{"compound": "CsTlF3", "space_group": "Fm-3m", "system": "(110) plane strained biaxially by -1.6%", "method": "PBE", "mass per unit volume [g/cc]": 5.761, "average nearest-neighbor distance [angstrom]": 2.473, "min. F–1NN distance [angstrom]": 2.188, "longest F–neighbour distance in the first coordination sphere [angstrom]": 2.206, "lattice strain Δd/d0 of the (110) planes [%]": 1.768}
{"compound": "IrCu", "space_group": "Cmmm", "method": "PBEsol", "mass per unit volume [g/cc]": 16.06, "average nearest-neighbor distance [angstrom]": 2.562, "cell parameter a [angstrom]": 2.667, "unit cell dimension b [angstrom]": 4.533, "lattice parameter c [angstrom]": 4.376, "mean distance between the iridium site and the 14 closest atoms [angstrom]": 2.765}